Within r²SCAN, a bismuth dopant on an aluminum site in alpha-Al₂O₃ (spin state with total moment 0 μB for defect charge +2 and 1 μB for defect charge +1) (remark: this method missed its lab check) is found to have a (+1/+2) CTL above the VBM of 1.68 eV and a (+1/+2) CTL below the CBM of 5.47 eV.
Within HSE, Al on Sb's site in stibnite Sb2S3 [Pnma] (on the 4c site with 5 S neighbours at a mean 2.70 Å) (remark: a further charge may be stable; a charge may not be stable; a lower state may be missing) is found to have a highest thermodynamically stable charge state of 0.00 e and a lowest stable charge state q of -2 e.
Bismuth diffusing by the vacancy mechanism in ZrC [Fm$\bar{3}$m, No. 225] (on Zr's site, paired with a vacancy of Zr) was studied in RPBE on r2SCAN geometries (remark: the same calculation in r2SCAN missed its lab check; an upper bound; a lower path may be missing), where its diffusion activation energy at constant vacancy concentration equals 2.43 eV.
interstitial H in amorphous In-Ti oxide (In:Ti = 5:1) was studied in HSE (remark: a learned potential made the glass; not checked against measurements; leaves out levels buried in the valence band; some of its traps are shallow in r2SCAN, and may ionise in a larger cell), where its σ over sites of the occupied KS defect-level energy (q = -1, OH beside two trapped electrons) equals 0.37 eV.
The band of the bend of OH bonded to Si (the highest in wavenumber of 3 such; one mode per cell) at the reacting site before the step O-H* + SiMe3(NEt2) → O-SiMe2(NEt2)* + CH4 on OH-terminated amorphous SiO$_{2}$ (4.1 OH nm⁻²) (1.5 nm² cell) was studied in rev-vdW-DF2 (remark: not checked against measurements; one small patch, and a learned potential made the glass), where its surface-normal component of the infrared intensity per cell equals 22 km/mol.
one Ni adatom at the A step of Mg(0001), the step with a square microfacet was studied in GGA-PBEsol (remark: the same calculation in r2SCAN+rVV10 missed its lab check on barriers; the adatom is metastable, as it's lower once it enters or rearranges the surface; it may sink or react before it hops), where its diffusion barrier for hops on the terrace above the step equals 0.134 eV, its step-edge diffusion barrier (hopping along the step's foot) equals 0.760 eV, its E$_{a}$ for step descent by exchange (initial state at the upper step edge) equals 0.134 eV and its step-edge (Ehrlich–Schwoebel) barrier for interlayer exchange, descent saddle minus terrace saddle equals 0.000 eV.
Within HISS, a missing gallium atom with added H near the interface of amorphous Al$_{2}$O$_{3}$ on amorphous InGaZnO$_{4}$ (2.2 Å into the amorphous InGaZnO4 from interface 1) (remark: one site in one model; a metastable level in HSE06; the passivant doesn't stay bonded at the defect; includes a wider rearrangement of the stack; an unsure charge correction; the same calculation in HSE06 missed its lab check) is found to have a (+4/+3) charge transition level above the VBM of amorphous InGaZnO$_{4}$ of 2.49 eV.
Mn on Ga's site next to P on N's site in wurtzite GaN [P63mc] (charge +2, spin 1, about C3v symmetry, nucleus: N with 1 Mn at 1.80 Å and 3 Ga at 2.02 to 2.04 Å, 1.8 Å from the atom with the most spin, mean of 3 alike) was studied in HSE, where its N$_{p}$↑ − N$_{p}$↓ in the atom's PAW sphere equals -0.076 electrons.
gold adatom on a single layer of BiOCl in vacuum, with no substrate was studied in HSE (remark: depends on the cell's size; the same atoms are lower as another defect; not checked against measurements), where its binding energy of the free neutral atom to the sheet (positive if bound) equals 0.25 eV.
Within r2SCAN molecular dynamics, the Al primary knock-on atom (PKA) in AlSb [F$\bar{4}$3m, No. 216] (bonded to 4 Sb, 144-atom cell at 0 K, kicked along [1 1 0.17], 28° from pointing at a bonded neighbour, on a line that passes 0.5 Å from the Al atom 4.3 Å ahead, one trajectory after a recoil of 15.7 eV) is found to have a number of surviving Al vacancies of 0.00, a number of surviving Sb vacancies of 0.00, a residual misplaced atom count (interstitial, shifted or anti-site) of 2, a number of atoms that replaced another atom of the same element of 1 and a final displacement of the primary knock-on atom of 4.3 angstrom.
Within G₀W₀@r2SCAN + r2SCAN relaxation energies, interstitial Pt in zinc-blende BP [F-43m] (remark: a lower state may be missing; spin-orbit coupling matters here, and is left out; less sure for a partly filled d or f shell; not converged with the cell's size; not checked against measurements) is found to have a (0/+1) CTL above the VBM of 0.49 eV.
Within r2SCAN-D4/SMD//B3LYP-D4, the reaction Si(SiH$_{3}$)$_{2}$(OH)-SiH$_{3}$ + OH⁻ (Si-Si cleavage, aqueous, Si cluster model) (4 further explicit waters, etchant at 1 mol/L, associative path) (remark: this method missed its lab check) is found to have a maximum Gibbs energy rise from the reactants or any minimum to a later transition state at 25 °C of 56.5 kJ mol⁻¹ and a log10 of the per-bond transition state theory rate in s⁻¹ at 25 °C in 1 M etchant of 2.9.